First-principles data

Si(100)-(2×1):H with one H bonded to each Si of every dimer, band of the rock of CH3 bonded to N (the 3rd highest in wavenumber of 3 such; 4 modes per cell) at the reacting site after the step Si-H* + HfCp(NMe2)3 → Si-Hf(C5H5)(NMe2)2* + HNMe2, cell area 1.2 nm² / PBEsol (remark: not checked against measurements; the product may have lower forms) / IR intensity per cell from the dynamic dipole normal to the surface: 0.3 km/mol
α-cristobalite SiO2(101) surface with 4.9 single silanol groups per nm², band of the bend of OH bonded to Si (mixed with the bend of CH bonded to two C and Hf; the higher in wavenumber of 2 such; one mode per cell) at the reacting site after the step O-H* + Hf(MeCp)2Me(OMe) → O-Hf(MeCp)2(OMe)* + CH4, cell area 1.6 nm² / PBEsol (remark: not checked against measurements; the product may have lower forms) / IR intensity per cell from the dynamic dipole normal to the surface: 45 km/mol